[PBEsol+DMFT] Mn2Fe2Ni3 (space group R3m, rhombohedral), at 10 GPa: highest long-lived on-site d-electron moment in the paramagnetic (PM) phase = 1.247 μ_B, highest instantaneous on-site magnetic moment of the d electrons = 2.343 μ_B, quasiparticle mass enhancement factor m*/mb = 2.040